rev-vdW-DF2 predicts that the reaction Ru(cymene)(chd)* → Ru(cyclo[C(CH(CH3)2)CHCHC(CH2)CHCH])(chd)* + H* on Ru(0001) precovered with 10.1 H per nm² (1.59 nm² cell, chd: 1,3-cyclohexadiene, cymene: p-cymene) (remark: the search may have missed a lower arrangement of the layer) has a length of the breaking C-H bond in the transition state of 1.43 Å, a TS imaginary mode frequency with a frozen slab (absolute value) of 867 cm-1, a Bader charge on the adsorbate in the transition state (net) of -0.09 e and a ΔZPE‡ (forward) of -0.12 eV.
rev-vdW-DF2 predicts that the reaction Ir(acac)(CO)2* → Ir(CH3C(O)CC(CH3)O)(CO)2* + H* on Ir(111) precovered with 2.5 acac per nm² (1.61 nm² cell, acac: acetylacetonate) has a length of the breaking C-H bond in the transition state of 1.48 Å, a TS imaginary mode frequency with a frozen slab (absolute value) of 695 cm-1, a Bader charge on the adsorbate in the transition state (net) of -0.59 e and a ΔZPE‡ (forward) of -0.16 eV.
rev-vdW-DF2 predicts that CH3C(a) → CH2C(a) + H(a) on the Rh(211) facet has a length of the breaking C-H bond in the transition state of 1.60 Å, a TS imaginary mode frequency with a frozen slab (absolute value) of 887 cm-1, a Bader charge on the adsorbate in the transition state (net) of -0.28 e and a ΔZPE‡ (forward) of -0.13 eV.
rev-vdW-DF2 gives H loss from cyclo[CH2CH2CH2CH2CH2CH2CHCH]* to the surface, giving cyclo[CH2CH2CH2CHCH2CH2CHCH]* + H*, on Al/Ir-terminated IrAl(110) a length of the breaking C-H bond in the transition state of 1.64 Å, a TS imaginary mode frequency with a frozen slab (absolute value) of 721 cm-1, a Bader charge on the adsorbate in the transition state (net) of -0.28 e and a ΔZPE‡ (forward) of -0.15 eV.
rev-vdW-DF2 predicts that the reaction cyclo[C(CCH)CCHCHCH]* → cyclo[C(CC)CCHCHCH]* + H* on Al/Ni-terminated NiAl(110) has a length of the breaking C-H bond in the transition state of 1.60 Å, a TS imaginary mode frequency with a frozen slab (absolute value) of 845 cm-1, a Bader charge on the adsorbate in the transition state (net) of -2.17 e and a ΔZPE‡ (forward) of -0.13 eV.
rev-vdW-DF2 gives the decomposition of surface-bound HCOOH to surface-bound COOH and H on Mo(110) with 6.2 coadsorbed O atoms per nm² (slab area 1.12 × 10⁻¹⁴ cm² per cell) (remark: the barrier may be too high, as the path starts above the reactants' lowest state; the layer rearranges into a higher form than its reference, and a lower one may exist) a length of the breaking C-H bond in the transition state of 1.42 Å, a TS imaginary mode frequency with a frozen slab (absolute value) of 498 cm-1, a Bader charge on the adsorbate in the transition state (net) of -0.86 e and a ΔZPE‡ (forward) of -0.13 eV.
rev-vdW-DF2 predicts that CH2CHCHC(a) → CHCHCHC(a) + H(a) on RhAl(110)-Al/Rh has a length of the breaking C-H bond in the transition state of 1.57 Å, a TS imaginary mode frequency with a frozen slab (absolute value) of 693 cm-1, a Bader charge on the adsorbate in the transition state (net) of -1.36 e and a ΔZPE‡ (forward) of -0.19 eV.
rev-vdW-DF2 predicts that CH3O(a) → HCHO(a) + H(a) on the Ni(111) facet has a length of the breaking C-H bond in the transition state of 1.52 Å, a TS imaginary mode frequency with a frozen slab (absolute value) of 913 cm-1, a Bader charge on the adsorbate in the transition state (net) of -0.51 e and a ΔZPE‡ (forward) of -0.18 eV.
rev-vdW-DF2 gives the reaction Sc(CH3CH(CH2)CH3)I2* → Sc(CH3C(CH2)CH3)I2* + H* on Al/Sc-terminated Al3Sc(111) (remark: the barrier may be too low, as DFT didn't follow the whole path) a length of the breaking C-H bond in the transition state of 1.69 Å, a TS imaginary mode frequency with a frozen slab (absolute value) of 648 cm-1, a Bader charge on the adsorbate in the transition state (net) of -0.54 e and a ΔZPE‡ (forward) of -0.15 eV.
rev-vdW-DF2 predicts that CH3C(CH2)NCCHN(a) → CH3C(CH)NCCHN(a) + H(a) on CoSi(100)-Co/Si has a length of the breaking C-H bond in the transition state of 1.70 Å, a TS imaginary mode frequency with a frozen slab (absolute value) of 580 cm-1, a Bader charge on the adsorbate in the transition state (net) of -1.94 e and a ΔZPE‡ (forward) of -0.15 eV.
rev-vdW-DF2 gives the reaction Mo(N(CH3)2)2* → Mo(CH3NCH2)(N(CH3)2)* + H* on Si-terminated tetragonal MoSi2(112) (remark: the barrier may be too low, as DFT didn't follow the whole path) a length of the breaking C-H bond in the transition state of 1.64 Å, a TS imaginary mode frequency with a frozen slab (absolute value) of 838 cm-1, a Bader charge on the adsorbate in the transition state (net) of -1.00 e and a ΔZPE‡ (forward) of -0.14 eV.
rev-vdW-DF2 predicts that the reaction Ru(dmbd)* → Ru(CH3C(CH2)C(CH2)CH2)* + H* on Ru/Si-terminated CsCl-type RuSi(110) (dmbd: 2,3-dimethylbutadiene) (remark: the barrier may be too low, as DFT didn't follow the whole path) has a length of the breaking C-H bond in the transition state of 1.48 Å, a TS imaginary mode frequency with a frozen slab (absolute value) of 879 cm-1, a Bader charge on the adsorbate in the transition state (net) of 0.00 e and a ΔZPE‡ (forward) of -0.14 eV.
rev-vdW-DF2 predicts that CH3CHCH2(a) → CH3CHCH(a) + H(a) on the W(110) facet has a length of the breaking C-H bond in the transition state of 1.63 Å, a TS imaginary mode frequency with a frozen slab (absolute value) of 811 cm-1, a Bader charge on the adsorbate in the transition state (net) of -1.04 e and a ΔZPE‡ (forward) of -0.13 eV.
rev-vdW-DF2 predicts that the elementary step CH2CH* + O* → CH2C* + OH* on Pt(111) has a length of the breaking C-H bond in the transition state of 1.37 Å, a transition-state H–O distance for the bond being formed of 1.32 Å, a TS imaginary mode frequency with a frozen slab (absolute value) of 1627 cm-1, a Bader charge on the adsorbate in the transition state (net) of -0.61 e and a ΔZPE‡ (forward) of -0.15 eV.
rev-vdW-DF2 gives the surface reaction cyclo[C(O)CCHCHCHCHCHCH](ads) → cyclo[C(O)CCCHCHCHCHCH](ads) + H(ads) on Cu(111) a length of the breaking C-H bond in the transition state of 1.66 Å, a TS imaginary mode frequency with a frozen slab (absolute value) of 1021 cm-1, a Bader charge on the adsorbate in the transition state (net) of -0.99 e and a ΔZPE‡ (forward) of -0.21 eV.
rev-vdW-DF2 gives the reaction Ir(acac)2* → Ir(CH3C(O)CHC(CH2)O)(acac)* + H* on Si-terminated IrSi(011) (axes b < a < c) (acac: acetylacetonate) a length of the breaking C-H bond in the transition state of 1.44 Å, a TS imaginary mode frequency with a frozen slab (absolute value) of 707 cm-1, a Bader charge on the adsorbate in the transition state (net) of -2.03 e and a ΔZPE‡ (forward) of -0.16 eV.